one Cr atom on unsupported monolayer h-BN with a hole formed by removing one N and its three neighbours, its 6 rim atoms each bonded to one H, at the transition state for passing through; r2SCAN+rVV10; r_min(Cr–H): 2.21 Å